compound  symmetry  system  functional  remark  result
LaIr2B2C  I4/mmm  r2SCAN structure  r2SCAN + SOC  -  (ρ₀λ)_a, constant mean free path 11.6 ×10⁻¹⁶ Ω m²; ρλ along the c axis at constant λ 20.3 ×10⁻¹⁶ Ω m²; resistivity × mean free path (constant MFP, based on direction-averaged conductivity) 13.5 ×10⁻¹⁶ Ω m²
gaseous TeMe(CF3)  -  name: methyl(trifluoromethyl)tellurium  B2GP-PLYP-D3(BJ)//ωB97X-D3(BJ)  not checked against measurements  vertical ionization energy 8.73 eV; adiabatic ionisation energy 8.59 eV; adiabatic electron affinity EA_ad 0.44 eV; first VDE of the corresponding monoanion 1.59 eV